{"formula": "Si0.5Ge0.5(100)-(2×1), with one H on each dimer atom, then modified (added HF: 0.8 per nm²)", "case": "recoil ejection of H from the surface, kick along the outward normal to the H atom, which has 1 H-Ge bond to the surface and is outermost, 1.22 nm² cell at 0 K", "xc": "r2SCAN molecular dynamics", "remark": "not checked against measurements", "outward kinetic energy of the emitted hydrogen atom far from the surface, estimated for a recoil of 3.333 eV [eV]": 0.09, "outward kinetic energy of the emitted hydrogen atom far from the surface, estimated for a recoil of 4.746 eV [eV]": 1.53}
{"formula": "β-Si3N4(0001) with 6.0 OH and 6.0 NH per nm², carrying the product of O-H* + Ru(tmm)(CO)3 → O-Ru(CO)3(tmm·H)*", "case": "reaction Ru(CO)3(tmm·H)* + H2 → Ru(CO)2(tmm·H)(H2)* + CO, lateral cell area: 1.50 nm²", "xc": "optB88-vdW//r2SCAN+rVV10", "remark": "not checked against measurements; the slab has a lower form", "final-state energy with products adsorbed, relative to reactants at infinite separation [eV]": 0.73, "ΔE, separated reactants → separated products [eV]": 0.92, "energy of desorption of the volatile product [eV]": 0.20}
{"formula": "VSi2", "sg": "P6222", "case": "free-standing 0.42 nm thick (0001) film, 2 atomic layers", "xc": "RPBE on rescaled r2SCAN geometries", "remark": "this method missed its lab check on elements' work functions", "work function [eV]": 4.19}
{"formula": "Ta2Si", "sg": "I4/mcm", "case": "Si on Ta's site", "xc": "PBEsol + dilute-defect thermodynamics with r2SCAN vibrations", "remark": "not checked against measurements", "log₁₀ of the thermal-equilibrium defect concentration per lattice site at 400 °C at exact stoichiometry": -17.4, "base-10 logarithm of the equilibrium number of defects per lattice site at 400 °C in off-stoichiometric material with 0.2 at.% excess silicon": -2.7, "base-10 logarithm of the equilibrium number of defects per lattice site at 400 °C in off-stoichiometric material with 0.2 at.% excess tantalum": -37.2}
{"formula": "H₂O₂ on pristine TiN(111) with an outermost Ti layer", "case": "coverage 1.08 per nm², reacted: split into 2 × OH (on Ti), 1 O-O bond opened", "xc": "vdW-DF2", "remark": "the same calculation in r2SCAN+rVV10 missed its lab check; the program warned about an electronic state; may include a change of the slab's magnetic state", "reactive adsorption energy from the gas (negative if exothermic) [eV]": -8.90}
{"formula": "gas-phase dissociation SiCl2(py)⁻ → SiCl(py) + Cl⁻", "case": "py: pyridine", "xc": "ωB97M-V//ωB97X-D3(BJ)", "remark": "not checked against measurements", "0 K dissociation energy [eV]": 1.82}
{"formula": "gallium nitride", "case": "hydrogen at an interstitial site, +1 charge state, excluding phonon scattering by free carriers, isotropic average", "xc": "r2SCAN + T-matrix and Boltzmann transport", "remark": "this method missed its lab check on dopants that give free carriers; the defect's scattering is probably a little low; rough, as an atom is too loosely held to be harmonic", "defect concentration nd that lowers κL by 10% at 300 K [cm⁻³]": 3.1e+18, "defect concentration nd that lowers κL by 50% at 300 K [cm⁻³]": 6.1e+19}
{"formula": "substitutional Cl on the O site in amorphous In-Zn-O (In:Zn = 1:5)", "case": "O site, d(O–Zn) = 1.96, 1.99, 2.01, 2.09 Å in the pristine structure", "xc": "HISS", "remark": "a learned potential made the glass; not checked against measurements; one site in one model", "reaction energy ΔE for V_O (charge 0) + ½Cl₂ → filled site (charge +1) with EF at the conduction band minimum (negative if favourable) [eV]": -1.94, "reaction energy ΔE for V_O (charge +2) + ½Cl₂ → filled site (charge +1) with EF at the conduction band minimum (negative if favourable) [eV]": -1.91}
{"formula": "quartz (silica)", "sg": "P3₂21", "case": "silicon vacancy, M_tot = 1 μ_B at q = -3, M_tot = 0 μ_B at q = -4, metastable state at q = -4", "xc": "HISS", "remark": "an unsure charge correction; one vibration describes it poorly; the carrier changes its orbital on the way; from an extrapolated curve; such barriers missed their lab check, and real ones can be far lower", "electron capture barrier from Marcus theory (initial charge state -3) [eV]": 0.07, "Marcus barrier for hole capture in charge state -4 [eV]": 1.30}
{"formula": "amorphous In-Ga-Zn oxide (In:Ga:Zn = 2:1:1)", "case": "O atom (bonded to 2 In and 1 Zn; to 3 In and 1 Zn without the defect; 2.07 Å from the defect) at interstitial H (charge -1; as a hydroxyl; nearest metals In at 2.4 Å, In at 2.6 Å, Zn at 2.6 Å, In at 2.6 Å and In at 3.3 Å)", "xc": "HSE06 on r2SCAN geometries", "remark": "such values missed their lab check; a learned potential made the glass; it may ionize in a larger cell; metals trap two of the electrons, and in HSE06 such forms are almost never as stable as charge +1", "C_Q(¹⁷O) [MHz]": 2.75}
{"formula": "freestanding (-101)-oriented monoclinic HfO₂ (P21/c) thin film with a thickness of 8 cation layers", "case": "3 O removed per 35 Å² of each surface, with 2 F added in place of each", "xc": "r2SCAN+rVV10", "remark": "not checked against measurements", "⟨q_Bader⟩ of cations in cation layer 1 (surface layer = 1, average of both faces) [e]": 2.73, "⟨q_Bader⟩ of cations in cation layer 2 (surface layer = 1, average of both faces) [e]": 2.69, "⟨q_Bader⟩ of cations in cation layer 3 (surface layer = 1, average of both faces) [e]": 2.66, "⟨q_Bader⟩ of cations in cation layer 4 (surface layer = 1, average of both faces) [e]": 2.65}
{"formula": "gas-phase reaction Ti(NEt2)(OMe)3 → Ti(OMe)3 + NEt2", "xc": "r2SCAN-D4//PBE0-D3(BJ)", "remark": "not checked against measurements", "enthalpy of bond dissociation at 298 K [kJ/mol]": 290.3}